ωB97M-V//ωB97X-D3(BJ) run on gaseous SnH3(NHMe), name: trihydrido(methylamido)tin finished: change in the cation's energy on relaxing from the neutral's geometry = -0.70 eV
r2SCAN run on wurtzite Al0.67Sc0.33N:C,O (2.08% C and 2.08% O on an anion-site basis), unstressed single-domain crystal, disorder represented by a single Al32Sc16CN46O quasirandom cell (remark: not checked against measurements) finished: piezoelectric constant e33 = 2.43 C/m², piezoelectric constant e31 = -0.71 C/m², piezoelectric constant e15 = -0.23 C/m², piezoelectric constant e31,f of a clamped film = -2.18 C/m²
transition-state theory on r2SCAN+rVV10 run on W (110), bare, reaction [C6H13S]* + MoCl5 → Cl* + [C6H13S]MoCl4 at a full inhibitor layer of hexanethiol (bound by HexSH → C6H13S* + ½ H2; 6.1 per nm²), less one molecule per cell,, at a gas pressure of 10 Pa, in a 1.48 nm² simulation cell (remark: not checked against measurements; each molecule is taken to wait as the bound ion; from a constrained structure, not a true saddle; the adsorbed precursor is ionized, so this holds only at about one per cell; the reference layer relaxed to a lower form; the top may be a constrained point on the way into the layer; with estimated vibrations) finished: log10 of the net rate per site in s⁻¹, ignoring competing reactions (250 °C) = -27.0, log10 of the net rate per site in s⁻¹, ignoring competing reactions (400 °C) = -16.3, log10 of the net rate per site in s⁻¹, ignoring competing reactions (550 °C) = -9.6
HSE06 on r2SCAN geometries run on amorphous mixed oxide of indium, gallium and zinc in the atomic proportions 2:1:2, O atom (bonded to 1 In and 3 Zn; 2.98 Å from the defect) at an O vacancy (charge 0; the missing O was bonded to 1 In, 1 Ga and 1 Zn; nearest metals Ga at 1.6 Å, Zn at 1.6 Å, In at 2.0 Å, In at 3.5 Å and Ga at 3.6 Å) (remark: such values missed their lab check; a learned potential made the glass; the sign means little, as η is near 1) finished: quadrupole coupling C_Q of ¹⁷O = -3.66 MHz
B2GP-PLYP-D3(BJ)//ωB97X-D3(BJ) run on gaseous W(CO)4(PH3), name: tetracarbonyl(phosphine)tungsten (remark: not checked against measurements) finished: vertical ionization energy = 7.93 eV, adiabatic ionization energy = 7.81 eV, vertical electron affinity = 1.53 eV, adiabatic electron affinity = 1.73 eV, anion vertical detachment energy = 2.01 eV
rev-vdW-DF2//r2SCAN+rVV10 run on acetylacetone (enol) adsorbed on amorphous Si2N2O with 1.7 NH2, 3.4 OH and 3.4 NH per nm², coverage 0.85 per nm², intact (remark: not checked against measurements; one small patch, and a learned potential made the glass; the surface is metastable, as it has a lower form) finished: adsorption energy (negative if bound) = -0.74 eV
transition-state theory on optB88-vdW//r2SCAN+rVV10 run on a-HfO2 with a surface OH coverage of 6.7 per nm², tetrakis(dimethylamido)hafnium adsorbed on a full inhibitor layer of 3-hexyne (bound by hexyne + H* → C6H11*; 2.5 per nm²), less one molecule per cell,, in-plane cell area 1.19 nm² (remark: not checked against measurements; one patch of a glass that a learned potential made; with estimated vibrations) finished: Arrhenius activation energy of molecular desorption (250 °C) = 1.20 eV, log10 of the rate constant of molecular desorption in s⁻¹ (150 °C) = 4.8, log10 of the rate constant of molecular desorption in s⁻¹ (250 °C) = 7.5, log10 of the rate constant of molecular desorption in s⁻¹ (350 °C) = 9.4
HSE06 run on InGaZnO4 (P2/m), Si on Ga's site next to a vacancy of In, Ga and Zn ordered in rows, charge -1, spin 1/2, on the In site with 6 O at a mean 2.19 Å, about C1 symmetry, nucleus: O with 1 Zn at 2.02 Å and 2 In at 2.24 Å, with the most spin finished: principal ¹⁷O hyperfine value (smallest in size) = 82.2 MHz, principal ¹⁷O hyperfine value (middle in size) = 82.9 MHz, principal ¹⁷O hyperfine value (largest in size) = -316 MHz, core-polarization part of the isotropic ¹⁷O hyperfine coupling = 115 MHz
scalar-relativistic r2SCAN run on an isolated pair of neutral Sn and Ir atoms, lowest electronic state found, head-on collision, by centre-of-mass energy (remark: not checked against measurements; lacks spin-orbit coupling, which matters here) finished: distance of closest approach (at 1 eV) = 1.899 Å, distance of closest approach (at 3 eV) = 1.843 Å, distance of closest approach (at 10 eV) = 1.705 Å, distance of closest approach (at 30 eV) = 1.509 Å, distance of closest approach (at 100 eV) = 1.250 Å, distance of closest approach (at 300 eV) = 1.001 Å
r2SCAN-D4//ωB97X-D3(BJ) run on gaseous MoCpH(CO)2⁺, doublet, cation of: dicarbonyl(cyclopentadienyl)hydridomolybdenum finished: electronic energy of the quartet relative to the doublet = 0.42 eV
r2SCAN+rVV10 on r2SCAN geometries run on zinc interstitial in amorphous MgAl2O4, net charge +2, mean of the cells (remark: not checked against measurements; a learned potential made the glass; a lower path may be missing) finished: barrier to migrate 10 Å from its lowest site = 2.01 eV
optB86b-vdW run on WS2 (5 ML, layer sequence AbA BaB AbA BaB AbA), site order: bottom to top, uppercase = anion (remark: not checked against measurements) finished: mean electrostatic potential at layer 2's atoms minus layer 1's (from the bottom) = 7.1 mV, mean electrostatic potential at layer 3's atoms minus layer 2's (from the bottom) = 0.1 mV, mean electrostatic potential at layer 4's atoms minus layer 3's (from the bottom) = -0.1 mV, mean electrostatic potential at layer 5's atoms minus layer 4's (from the bottom) = -7.1 mV